DFT results

Compound, Space group, System, Functional, Result, expt.
Cu2O, Pn-3m, "(111) surface, 5.0 Å film", PBE+U, CBM depth below vacuum 4.39 eV, "Cu2O (cuprite, Pn-3m): electron affinity 3.3 eV (approximate)"
BaSrTiSnO6, F-43m, -, MACE-MPA-0 (machine-learned potential), bulk modulus K 150 GPa, -
wurtzite BP, -, "(10-10) surface, 5.5 Å film", PBE+D3(BJ), CBM depth below vacuum 4.52 eV, -
tetragonal γ-LiAlO2, -, "(001) surface, 6.3 Å film", HSE06@PBE, IP 7.69 eV, -